DFT results

With r2SCAN+rVV10, we obtain for the Nb6C5 (11-1)/Te (10-10) interface (remark: this method failed a lab check: work of separation) an interfacial work of separation of 2.39 J m⁻².
With DFT-r2SCAN, we obtain for a-HfSiO4 with a Tl3Ti overlayer (remark: a learned potential made the glass; this method failed a lab check: effective work function on HfO₂) an effective work function (EWF) of 3.978 eV.
Calculations on P212121 BaSiO3(001) on P-6m2 InSe(0001) with r2SCAN+rVV10 yield an interfacial work of separation of 0.29 J m⁻², a d_min (film–substrate) of 3.19 angstrom and an interface dipole of -0.42 eV.
With r2SCAN with HSE06 band edges, we obtain for YH2/Si (001) (remark: this method failed its lab check) an n-type SBH of 0.03 eV and a p-type SBH of 1.09 eV.
With DFT-r2SCAN, we obtain for Mg3La on AlGaN2(0001) an interfacial energy of 0.17 J m⁻².
With r2SCAN+rVV10 with HSE06 band edges, we obtain for tetragonal BaTiO3 (110) covered by BAs (110) a ΔEv (film relative to the substrate) of 3.12 eV and a ΔEc (film relative to the substrate) of 1.59 eV.
Calculations on Fe(110) on Si3N4(10−10) (β-silicon nitride structure) with r2SCAN+rVV10 (remark: this method failed its lab check) yield an interfacial work of separation of 2.95 J m⁻², a work of adhesion (lesser of the work of separation and twice the metal surface energy) of 2.95 J m⁻² and an angle of contact of 88 degrees.
Calculations on a Hf3Ge2 (110)/CaF2 (111) Schottky contact with r2SCAN+rVV10 with HSE06 band edges (remark: this method failed a lab check: a barrier's change between two metals on one substrate) yield an n-type SBH of 2.23 eV and a p-type SBH of 7.26 eV.